Computed values

- bare Mo(110), surface Mo atom (bonded to 10 Mo, and to Al of the adsorbate; 0.1 Å below the adsorbate-free surface's top heavy atom) beside intact adsorbed AlMeCl2, coverage 0.89 per nm²: PBEsol ΔSCF on r2SCAN+rVV10 geometries (remark: its lab check passed, but had no case like this; at best metastable, as a reacted form is lower) Mo 3d5/2 binding energy (referenced to the Fermi level, calibrated to one measured line) 227.45 eV, EB(Mo 3d5/2) − EB(substrate Mo 3d5/2) -0.45 eV